fluorinated rutile SnO2(110), with 9.3 F per nm², reaction Sn* + 4 F* + 4 Htfac(g) → Sn vacancy + Sn(tfac)4(g) + 4 HF(g) (tfac = trifluoroacetylacetonate) at a top Sn atom (originally bonded to 5 O and 1 F), 1.29 nm² cell
functional: RPBE//r²SCAN+rVV10
remark: r2SCAN+rVV10 missed its lab check on which materials etch; sensitive to the slab's thickness; the last uptake includes an O atom's return to its site
overall ΔE per removed atom: 4.47 eV

subsurface interstitial F under the Si-terminated C49-TiSi2(021) surface, axes a < c < b, the most weakly bound atom of an adsorbed layer of 4.9 F atoms/nm² (4 per cell), with the others left on the surface, most stable site 2.37 to 4.73 Å deep
functional: RPBE on rescaled rev-vdW-DF2 geometries
remark: the same calculation in rev-vdW-DF2 missed its lab check on pure metals; the real surface would probably be partly covered by its own adatoms
ΔE vs. F(ads): 4.23 eV

hafnium zirconate (Pc), hafnium-site tungsten paired with zirconium-site lanthanum (W$_{Hf}$–La$_{Zr}$), polar orthorhombic phase, Hf and Zr in alternate (001) planes, charge -2, spin 3/2, about C1 symmetry, nucleus: Zr with 7 O at 2.05 to 2.22 Å, 3.48 Å from the atom with the most spin
functional: r²SCAN on HSE06 geometries
remark: hardly checked against measurements for such a metal; the isotropic part is numerically unsure by about 3 MHz; the isotropic part lacks core polarization; in a test radical the isotropic part was over 25% off the all-electron value
a$_{iso}$(⁹¹Zr): -4.42 MHz

interstitial Rh in amorphous Nb$_{2}$O$_{5}$, q = 0 e, averaged over the simulation cells
functional: r2SCAN
remark: a learned potential made the glass
Bader charge of Rh in the initial state of the migration: 0.49 e
total magnetization at the starting point of the migration path: 1 μB
Rh nearest-neighbor distance before migration: 2.08 Å
elastic strain energy of the glass network at the start of migration: 1.54 eV

amorphous In-Zn oxide (In:Zn = 2:1), O atom (bonded to 2 In and 1 Zn; 3.63 Å from the defect) at an O vacancy holding one H (charge -1; as H on metal; the missing O was bonded to 3 In; nearest metals In at 1.7 Å, In at 2.3 Å, In at 2.5 Å, In at 3.0 Å and In at 3.0 Å)
functional: r2SCAN
remark: not checked against measurements; a learned potential made the glass; the structure isn't a minimum in HSE06; it may ionize in a larger cell; metals trap two of the electrons, and in HSE06 such forms are almost never as stable as charge +1; without the cell's charged background, about 0.2 eV higher per unit of positive charge; with the core hole its sign may differ
O 1s XPS binding energy shift (initial-state approximation) referenced to the mean of all O sites in the defect-free film: -0.04 eV
change in the atom's initial-state O 1s binding energy on introducing the defect: 0.02 eV

otherwise H-covered Si(110), band of the Si-H stretch of SiH bonded to three Si (2 modes per cell) beside the reacting site before the step SiH2Cl2(g) → SiHCl2* + H* (at two bonded surface atoms (bare Si and bare Si)), 1.3 nm² cell
functional: r²SCAN+rVV10
harmonic wavenumber of the lowest mode in the band: 2133 cm⁻¹
harmonic wave number of the uppermost mode in the band: 2145 cm⁻¹

gas-phase protolysis RhCp(CO)2 + CH3C(O)OH → Rh(CH3C(O)O)(CO)2 + CpH
functional: transition-state theory with Eckart tunneling on PW6B95-D3(BJ)//ωB97X-D3(BJ)
remark: the same calculation in ωB97M-V missed its lab check on rates; part of the path wasn't followed, so the barrier may be higher
log10 k$_{HPL}$ at 100 °C (k in cm³/molecule/s): -28.8
log10 k$_{HPL}$ at 200 °C (k in cm³/molecule/s): -26.0
log10 k$_{HPL}$ at 300 °C (k in cm³/molecule/s): -24.2
log10 k$_{HPL}$ at 400 °C (k in cm³/molecule/s): -22.8

TiN (Fm-3m), in shear on (111) along [11-2], other stresses relaxed
functional: r2SCAN
remark: past the first instability in r2SCAN
relative volume change at 38.5% shear strain: 12.0 %
relative volume change at 42% shear strain: 14.3 %
relative volume change at 45.5% shear strain: 16.7 %
relative volume change at 49% shear strain: 19.4 %
relative volume change at 52.5% shear strain: 22.2 %

rhombohedral barium titanium oxide (R3m), barium-site ruthenium (Ru$_{Ba}$)
functional: r²SCAN with HSE06 band edges
remark: not converged with the cell's size; less sure for a partly filled d or f shell; the carriers may be the host's own; a charge may not be stable; the host's gap is unsure
double acceptor level (1-/2-) above E$_{v}$: 3.61 eV
double acceptor level (1-/2-) below E$_{c}$: 0.35 eV

hydroxyl-covered (0001) face of alpha-Al$_{2}$O$_{3}$ with 15.3 bridged OH groups/nm², band of the O-H stretch of hydrogen-bonded OH bonded to two Al (the higher in wavenumber of 2 such; one mode per cell) at the reacting site after the step O-H* + SiPh(OMe)3 → O-SiPh(OMe)2* + MeOH, cell area 1.4 nm²
functional: rev-vdW-DF2
remark: not checked against measurements; the product may have lower forms
IR intensity per cell with the field normal to the surface: 90 km/mol

rutile germanium oxide, germanium-site potassium (K$_{Ge}$)
functional: HSE06
remark: the host's gap may be too narrow
transition level (2+/1-) above E$_{v}$: 0.90 eV
transition level (2+/1-) below E$_{c}$: 2.88 eV

anatase TiO2 (I41/amd), Fe on Ti's site, net spin 5 μB at charge -1 and 4 μB at charge -2
functional: HSE06
remark: the host also self-traps holes; such energies were too low in their lab check
vertical optical emission energy, defect to valence band, charge -2 before capture: 2.90 eV

a-HfO$_{2}$-coated WS$_{2}$ monolayer, O vacancy (charge +2; 2.1 Å into the amorphous HfO2 from the interface; nearest its centre are O at 1.9 Å, O at 2.4 Å and Hf at 2.4 Å) in a stack
functional: PBEsol on HSE06+D3(BJ) geometries
remark: atoms' shifts narrowly missed their lab check; one small model of the interface; includes a wider rearrangement of the stack
initial-state contribution to the defect-induced O 1s binding-energy shift of an atom 1.9 Å from the defect's center: 0.56 eV
defect-induced O 1s core-level binding energy shift (initial-state approximation, single atom at 2.4 Å from the defect centre, lower-valued of 2 groups there): 0.35 eV
defect-induced chemical shift of the oxygen 1s binding energy (initial state, one atom, higher-valued of 2 environments at 2.4 Å from the defect centre): 0.74 eV
defect-induced Hf 4f core-level binding energy shift (initial-state approximation, single atom at 2.4 Å from the defect centre, lower-valued of 2 groups there): -0.02 eV
defect-induced chemical shift of the hafnium 4f binding energy (initial state, one atom, higher-valued of 2 environments at 2.4 Å from the defect centre): 0.32 eV
initial-state contribution to the defect-induced Hf 4f binding-energy shift of an atom 2.5 Å from the defect's center: 0.37 eV

amorphous In-Ga-Zn oxide (In:Ga:Zn = 3:2:1), In atom (with a share of the trapped electrons; neighbours O at 2.11, 2.22 and 2.25 Å; nearest metal In at 2.92 Å; 2.64 Å from the defect) at interstitial H (charge -1; as a hydroxyl; nearest metals Ga at 2.3 Å, Ga at 2.5 Å, In at 2.6 Å, In at 3.1 Å and In at 3.2 Å)
functional: HSE06 ΔSCF on r²SCAN geometries
remark: not checked against measurements; a learned potential made the glass; metals trap two of the electrons, and in HSE06 such forms are almost never as stable as charge +1; includes a lasting rearrangement of the glass; without the cell's charged background, about 0.2 eV higher per unit of positive charge
core-electron binding energy shift ΔCEBE of In 3d from the In mean in the defect-free film: -0.27 eV

W-doped InGaZnO$_{4}$ (R3m, 4% of Zn sites, 4.9×10²⁰ cm⁻³), Ga and Zn on distinct layers, neutral supercell dopants, host r2SCAN lattice constants, 3m site symmetry, SOC neglected
functional: r2SCAN
remark: not checked against measurements
atom-projected weight of W at the conduction band edge E$_{C}$: 0.3 %
exchange splitting of the conduction band minimum (minority minus majority spin): 0.014 eV

(111) facet of CaF$_{2}$, reaction Ca* + 2 F* + pyridine(g) → Ca vacancy + CaF2(py)(g) (py = pyridine) at a top Ca atom (originally bonded to 7 F), 1.52 nm² surface cell
functional: rev-vdW-DF2//r²SCAN+rVV10
remark: not checked against measurements
overall ΔE per removed atom: 4.87 eV

indium gallium zinc oxide (P2/m), indium-site tungsten paired with zinc-site lithium (W$_{In}$–Li$_{Zn}$), Ga and Zn ordered in rows, charge 0, spin 1, on the In site with 6 O at a mean 2.19 Å, about C1 symmetry, nucleus: O with 1 W at 1.98 Å, 1 Li at 2.05 Å and 2 In at 2.17 to 2.21 Å, 1.98 Å from the atom with the most spin
functional: HSE06
remark: sensitive to the k-mesh
¹⁷O Fermi contact term: -2.18 MHz
anisotropic ¹⁷O hyperfine coupling constant b (A∥ = a + 2b): -3.76 MHz
¹⁷O quadrupole coupling constant: 2.49 MHz
quadrupole asymmetry parameter: 0.32
atomic spin population (Voronoi partitioning): 0.054 electrons
p-projected spin magnetization within the atom's PAW sphere: 0.007 electrons

bare AlN(10-10), ordered monolayer of the phosphonic acid C11H25O4P (R-PO(OH)2 → RPO3H* + H*, R = 11-hydroxyundecyl, H* on a surface anion)
functional: rev-vdW-DF2
remark: this kind of calculation missed its lab check; at one density or more, protons moved, so the layer isn't quite the equation's product; at one density or more, the molecules pull a cation off the surface, and may etch it
SAM packing density with the lowest energy per adsorbate (2.59 vs 3.24 vs 4.32): 3.24 molecules/nm²

4H-carborundum, interstitial oxygen paired with silicon-site titanium (O$_{i}$–Ti$_{Si}$), ground-state structure at each charge state q
functional: DD-r²SCAN
remark: not checked against measurements
relaxation volume at charge -2, Fermi level at the top of the valence band: 15.0 Å^3
relaxation volume in charge state -2 with the Fermi level at the conduction band minimum: 14.0 Å^3
dΔE_f/dε for (001) in-plane biaxial strain (positive in tension), q = -2, ε$_{F}$ = 0 at the VBM: -345 meV/%
strain derivative of the defect formation energy for uniaxial stress along [100] (tensile strain positive), charge state -2, E$_{F}$ at the VBM, minimum over defect orientations: -142 meV/%
formation energy change per unit tensile strain under [100] uniaxial stress, highest value over orientations, q = -2, E$_{F}$ at the valence band maximum: -129 meV/%

vacant As site near the boundary between Al$_{2}$O$_{3}$ and In$_{0.5}$Ga$_{0.5}$As(110), 5.0 Å into the In$_{0.5}$Ga$_{0.5}$As from interface 1, the upper (110) face of In$_{0.5}$Ga$_{0.5}$As against Al$_{2}$O$_{3}$, site bonded to 2 Ga + 2 In
functional: HSE06
remark: one site in one model; one charge is only metastable; includes a wider rearrangement of the stack; this method missed its lab check; includes rebonding
vertical CTL from q = +1 to q = 0 with respect to the In$_{0.5}$Ga$_{0.5}$As VBM: 1.15 eV
Franck-Condon relaxation energy in charge state 0 after the vertical transition from +1: 0.42 eV
vertical CTL from q = 0 to q = +1 with respect to the In$_{0.5}$Ga$_{0.5}$As VBM: 0.26 eV
Franck-Condon relaxation energy in charge state +1 after the vertical transition from 0: 0.47 eV
mass-weighted structural difference between the equilibrium geometries in charge states +1 and 0: 50.1 amu^½ Å

gas-phase reaction (C5H5)Rh(CH2CHCHCH2) + CH$_{3}$OH → Rh(CH$_{2}$CHCHCH$_{2}$)(CH$_{3}$O) + cyclopentadiene
functional: ωB97M-V//ωB97X-D3(BJ)
remark: this method missed its lab check on activation energies; the saddle lies below the separated products
enthalpy of the singlet transition state relative to the separated reactants at 298 K: 134.7 kJ mol⁻¹

reaction Sc(acac)3(g) + SiH3CH3(g) → ScSi(s) + 9/4 CH3C(O)CHCCH2(g) + 15/4 CO(g) + 19/4 H2(g) + CH4(g), acac: acetylacetonate
functional: ωB97M-V with measured sublimation enthalpies and rev-vdW-DF2's formation energy of the solid
remark: this method missed its lab check
enthalpy change of the reaction at 298 K: 12.63 eV

h-boron nitride (P6$_{3}$/mmc), boron antisite on the nitrogen site paired with boron-site aluminum (B$_{N}$–Al$_{B}$), at the measured lattice, charge +1, spin 1/2, about Cs symmetry, nucleus: B with 2 N at 1.40 to 1.46 Å and 1 B at 1.60 Å, 1.6 Å from the atom with the most spin, mean of 2 alike
functional: DD-PBE0 on HSE06 geometries
isotropic ¹¹B hyperfine coupling constant: -20.5 MHz
b(¹¹B) (A∥ = a + 2b): 2.49 MHz
C$_{Q}$(¹¹B): 3.93 MHz
atomic spin population (Voronoi partitioning): 0.030 electrons

a shorted capacitor of tetragonal (P4mm) PbTiO3 (001) on SrO-ended SrRuO3(001) and under Pt(001), 17 cation planes thick, ending in TiO2, cubic perovskite SrRuO3 and fcc Pt strained to fit the film, abrupt single-domain model, polarized away from the top interface
functional: HSE06 band edges on the r²SCAN+rVV10 line-up
remark: this method missed its lab check; carriers spilled into the film in r2SCAN+rVV10, so barriers and fields reflect a pinned band edge, not the interface
electron injection barrier at the electrode from which the polarization points away: 1.15 eV
electron Schottky barrier height with polarization pointing toward the interface: 0.09 eV
E$_{F}$ − E$_{V}$ at the interface that the polarisation points away from: 1.73 eV
p-type SBH (polarization into the interface): 2.80 eV

layered hexagonal (held flat) AlN with Si on 8.33% of the cation sites and C on 8.33% of the anion sites, stress-free, one quasi-random Al44Si4C4N44 cell
functional: r2SCAN
remark: not checked against measurements
a-axis length: 3.280 Å
c lattice parameter: 4.190 Å

Ru(0001) surface with a monolayer of hydrogen adsorbed at fcc hollow sites, C atom (in C8H22N2Si; bonded to 3 H and C; C-C 1.53 Å) of reacted SiH2(NHtBu)2 (turned into C8H23N2Si (with H from the slab, on Ru)), θ = 0.63 nm⁻²
functional: r²SCAN ΔSCF on r²SCAN+rVV10 geometries
remark: not checked against measurements; other products may be lower
initial-state part of the C 1s shift (relative to C bonded to 3 H and C in gaseous SiH2(NHtBu)2, after adding the adsorbate-free surface's work function): 1.18 eV

fifth transition state in the aqueous cleavage of the Si-N bond of SiF3-NHSiH3 (a cluster model of silicon nitride) by HF2⁻, 6 further explicit waters, etchant at 1 mol/L, associative path; at this point: Si-N breaks and H transfer
functional: ωB97M-V/SMD//B3LYP-D4
Wiberg bond order (WBO) of the silicon–nitrogen bond to the leaving group: 0.07
intrinsic atomic orbital (IAO) charge on the Si center: 2.02 e
IAO atomic charge on the departing N atom: -1.00 e

monoclinic HfO2 (P21/c), S on O's site next to interstitial F, charge 0, spin 1/2, on the O site with 3 Hf at a mean 2.08 Å, about C1 symmetry, nucleus: O with 3 Hf at 2.11 to 2.14 Å and 1 S at 2.24 Å, 2.24 Å from the atom with the most spin
functional: HSE06
remark: this charge is never the stable one
smallest-magnitude principal value of the ¹⁷O hyperfine tensor: -48.2 MHz
¹⁷O principal hyperfine coupling constant (middle by magnitude): -48.8 MHz
principal component of A(¹⁷O) with the largest absolute value: -176 MHz
core-polarization contribution to the ¹⁷O isotropic hyperfine coupling constant: 36.1 MHz

GaInAs$_{2}$, recoiling Ga atom, CuAu-ordered zinc blende, PKA bonded to 4 As, 144-atom supercell, 0 K, recoil ≈3° off [001], 55° from the nearest bond direction, impact parameter 1.9 Å to the As atom 4.6 Å ahead
functional: r²SCAN molecular dynamics
max. PKA displacement (E$_{PKA}$ = 6.91 eV): 3.02 Å
max. PKA displacement (E$_{PKA}$ = 8.29 eV): 3.45 Å
max. PKA displacement (E$_{PKA}$ = 9.95 eV): 3.81 Å
max. PKA displacement (E$_{PKA}$ = 11.9 eV): 4.11 Å
max. PKA displacement (E$_{PKA}$ = 13.1 eV): 4.46 Å
max. PKA displacement (E$_{PKA}$ = 14.3 eV): 6.09 Å

the gas-phase ion-pair formation e⁻ + Cr(CO)5(NH3) → Cr(CO)4(NH3)⁻ + CO⁺ + e⁻
functional: B2GP-PLYP-D3(BJ)//ωB97X-D3(BJ)
remark: not checked against measurements
thermochemical threshold at 0 K: 14.50 eV

amorphous 4:1:1 indium-gallium-zinc oxide, O atom (bonded to 3 In; 3.98 Å from the defect) at interstitial H (charge -1; as H on metal; nearest metals In at 1.8 Å, In at 3.1 Å, In at 3.4 Å, In at 3.5 Å and In at 3.5 Å)
functional: HSE06 on r²SCAN geometries
remark: such values missed their lab check; a learned potential made the glass; usually not the lowest form at this charge
¹⁷O C_Q: 5.43 MHz

fragmentation of adsorbed Ni(CO)$_{4}$ into Ni(CO)$_{3}$ and CO adspecies on Al-terminated Ni$_{2}$Al$_{3}$(10$\bar{1}$1)
functional: optB88-vdW//rev-vdW-DF2
remark: the same calculation in rev-vdW-DF2 missed its lab check
E$_{TS}$ − E$_{IS}$, with the adsorbed reactant as initial state: 0.26 eV
transition-state level on the energy profile, with the gas-phase reactant as zero: -2.08 eV